DFT results

CaSb2SnO6 (space group R3)
functional: HSE06
calculated E_gap: 4.35 eV

Ga2PbBr6 (space group R3)
functional: PBEsol
calculated E_gap: 2.40 eV

TiSi3C4 (space group Amm2), +2.25% uniaxial strain along [010]
functional: HSE06
remark: doubtful: the k-points may have missed a band edge, or a crossing of bands
calculated E_gap: 2.38 eV

AuK3SSe (space group R3c, #161)
functional: DSH
calculated E_gap: 4.50 eV

Cd2Hg4STe5 (space group P3m1, #156)
functional: r²SCAN+rVV10+SOC
remark: doubtful: so small a gap may close between the k-points
calculated E_gap: 0.04 eV

CaAuP (space group P63/mmc)
functional: mTASK
calculated E_gap: 0.00 eV

Ba4SeTe3 (space group Cmmm), -1.6% biaxial strain in the (001) plane
functional: HSE06
calculated E_gap: 2.34 eV

AlMg2NbO6 (space group Fm-3m, #225)
functional: N12-SX
calculated E_gap: 3.44 eV

AuNb3 (space group Cmmm, #65)
functional: PBEsol
calculated E_gap: 0.00 eV
experiment: AuNb3 (phase not stated): band gap = 0 eV (a metal, no gap)

CdMg2O4Zn (space group P-4m2, #115), at 4 GPa
functional: WC
calculated E_gap: 1.34 eV

LiO6P2Ru (space group R3, #146)
functional: HSE06
remark: doubtful: it relaxed to a cell whose proportions differ from the given one's by over 8%
calculated E_gap: 2.10 eV

AlMoV2 (space group P42/mmc, #131)
functional: r2SCAN
calculated E_gap: 0.00 eV

SrSnC (space group P4/nmm)
functional: HSE12s
calculated E_gap: 0.00 eV

Nb11Os (space group Immm, #71)
functional: HISS
calculated E_gap: 0.00 eV

MgZn5GeO8 (space group Immm)
functional: PBEsol
calculated E_gap: 1.51 eV

Co2Sn3Pb (space group Fmm2)
functional: HISS+SOC
calculated E_gap: 0.00 eV

CdCl3 (space group C2, #5)
functional: N12
remark: doubtful: it relaxed to a cell whose proportions differ from the given one's by over 8%
calculated E_gap: 2.84 eV

BMg3N3 (space group P4/mmm, #123), -0.8% biaxial strain in the (001) plane
functional: MN12-SX
calculated E_gap: 1.43 eV

ZrNbSe2Te2 (space group P2/m)
functional: HSE06+D3(BJ)
calculated E_gap: 0.00 eV

I6PbTlY (space group P312, #149)
functional: evGW0@r²SCAN
calculated E_gap: 4.62 eV

Ti3TaIn2 (space group P4/mmm), at 10 GPa
functional: r2SCAN
calculated E_gap: 0.00 eV

Al2MgO6Sn (space group R3, #146), +1.5% biaxial strain in the (0001) plane
functional: PBE0-1/3
calculated E_gap: 6.48 eV

AlGa2InSb4 (space group Amm2, #38)
functional: LDA
calculated E_gap: 0.15 eV

In3Ni3Rh3ScY2 (space group Imm2, #44)
functional: HSE06
calculated E_gap: 0.00 eV